* interstitial N near the interface of amorphous Al2O3 on amorphous InGa3Zn2O8, 0.7 Å into the amorphous InGa3Zn2O8 from interface 2, bonded to 1 In + 2 O at charge +3, bonded to 1 Ga + 1 O + 2 Zn at charge -1: DFT-HSE06 (remark: one site in one model; the glass itself may hold the carrier; includes a wider rearrangement of the stack; this method missed its lab check) transition level above valence band of amorphous InGa3Zn2O8 (+2/+1) 2.21 eV, transition level below conduction band of amorphous InGa3Zn2O8 (+2/+1) 0.65 eV, transition level above valence band of amorphous Al2O3 (+2/+1) 1.83 eV, transition level below conduction band of amorphous Al2O3 (+2/+1) 3.61 eV, transition level above valence band of amorphous InGa3Zn2O8 (+1/0) 2.35 eV, transition level below conduction band of amorphous InGa3Zn2O8 (+1/0) 0.51 eV